Calculated properties

According to r2SCAN+rVV10, the (110) face of HgZnSe₂ [Pna2₁, #33] (Hg-terminated, with Se beneath, from the bulk band edges) has an ionization potential (IP) of 5.67 eV.
At the HSE06 level, the (001) face of Bi₄CoAl₇O₁₈ [P2, #3] (terminated by Bi (out of BiAl), with 2 O, Al (out of BiAl), O, O and Al₂O beneath, from the bulk band edges) shows an E_vac − E_CBM of 2.44 eV.
At the r2SCAN+rVV10 level, ScTaS4 [P2/m] shows an exfoliation energy normalised by in-plane area of 19.8 meV/Å^2, an E_exf per atom of 72 meV per atom, an ionisation energy of the monolayer of 6.39 eV and an E_vac − E_CBM (monolayer) of 5.97 eV.
According to r2SCAN+rVV10 with HSE06 band edges, H at an interstitial site in Cu₂MgSnTe₄ [I4̄2m, #121] (in the growth that favours it most) has a formation energy at the VBM for charge state +1 of 1.28 eV and a formation energy at the VBM for charge state -1 of 2.40 eV.
At the r2SCAN with HSE06 band edges level, a N substitutional on O in Mg₃ZnO₄ [P4̄3m, #215] shows a free-to-bound emission linewidth at 300 K (hole capture in charge state -1) of 0.58 eV.
According to r2SCAN, the (112̄0) face of Zn₂Sc₂O₅ [R3m, #160] (Zn₂Sc₂O₅-terminated, with Zn₂Sc₂O₅ beneath) has an E_surf of 1.07 J/m2.
According to r2SCAN, the (010) face of HfBe [Cmcm, #63] (Hf-terminated, with Be beneath) has an E_surf of 1.78 J/m2.
According to r2SCAN+rVV10, the (101̄0) face of SrAs [P6̄2m, #189] (Sr-terminated, with 2 As, Sr and Sr₂As₂ beneath, from the bulk band edges) has an ionization potential (IP) of 3.10 eV.
According to r2SCAN with HSE06 band edges, Ge on P's site in β-CdP2 [P43212] (site 8b at 0.19 0.71 0.43, in the growth that favours it most) has a formation energy (E_F = E_g/2) of 0.76 eV.
According to r2SCAN, the (100) face of LiYW₂O₈ [P2/c, #13] (terminated by a half layer of Li, with O beneath) has an E_surf of 0.47 J/m2.
At the r2SCAN level, the (100) surface of MgSn2O3 [Pnma] (ending in O over MgSn and Sn, from the bulk band edges) shows an ionization potential (IP) of 4.89 eV.
At the HSE06 level, a random alloy of Y₀.₅Bi₀.₅F₃ [Pnma, #62] shows a calculated energy gap of 6.83 eV.
At the HSE06 level, Li migration by the interstitial mechanism in Si [Fd-3m] (diamond-cubic, charge +1) shows a ΔE_m for 3D migration of 0.64 eV.
At the r2SCAN level, the (111̄) face of Zn₂Ge₂AsP₃ [C2, #5] (ZnGeP₂-terminated, with ZnGeAsP beneath, from the bulk band edges) shows an ionization potential (IP) of 5.28 eV.
At the r2SCAN with HSE06 band edges level, interstitial Y in SrY2O4 [Cmcm] (in the growth that favours it most) (remark: further charges may be stable) shows a formation energy at the VBM for charge state +3 of -6.66 eV.
At the r2SCAN level, the complex formed by a Si substitutional on Hf and a Si substitutional on Hf in baddeleyite-type HfO₂ shows a pair binding energy ((Si_Hf-Si_Hf)• formed from Si_Hf× + Si_Hf•, energy released on pairing) of 0.87 eV, a pair binding energy ((Si_Hf-Si_Hf)× formed from Si_Hf× + Si_Hf×, energy released on pairing) of 0.68 eV and a pair binding energy ((Si_Hf-Si_Hf)′′ formed from Si_Hf′ + Si_Hf′, energy released on pairing) of 0.33 eV.
At the r2SCAN level, the (100) face of beta-PtO₂ (O-terminated, with Pt beneath) shows an E_surf of 1.99 J/m2.
According to HSE06, the complex formed by H at an interstitial site and interstitial O in HfZrO₄ [Pc, #7] (an ordered alloy) has a pair binding energy (Fermi energy at mid-gap, energy released on pairing) of 0.76 eV and a pair binding energy (neutral defects, energy released on pairing) of 2.75 eV.
According to r2SCAN, the (01-12) surface of GaAlO3 [R32] (ending in 2 O over GaAl) has an E_surf of 1.71 J/m2.
At the HSE06 level, W on Ta's site in Ta2Ni3S8 [Pbam] (remark: further charges may be stable) shows a (+/0) CTL above the VBM of 0.82 eV and a (+/0) CTL below the CBM of 0.27 eV.
At the HSE06 level, the complex formed by an In vacancy defect and H at an interstitial site in bixbyite In₂O₃ shows a metastable (0/−) CTL above the VBM of 1.69 eV, a metastable (0/−) CTL below the CBM of 0.91 eV, a metastable (−/2−) CTL above the VBM of 1.58 eV and a metastable (−/2−) CTL below the CBM of 1.02 eV.
At the r2SCAN+rVV10 with HSE06 band edges level, a Ho substitutional on In in In₂Se₂S [I4₁md, #109] (in the growth that favours it most) shows a formation energy (E_F = E_g/2) of 1.55 eV.
According to HSE06, the (11̄0) face of C₁₈H₁₂F₄MnN₂O₆ [P1̄, #2] (terminated by H (out of CH), with N, C (out of CF), H, C, C, H, C (out of CO₂), C, a half layer of H and 2 H beneath, from the bulk band edges) has an E_vac − E_CBM of 3.51 eV.
At the HSE06 level, the (010) face of Ni₃Se₄O₁₀Cl₂ [C2/m, #12] (terminated by 3 O, with Ni beneath, from the bulk band edges) shows an E_vac − E_CBM of 2.86 eV.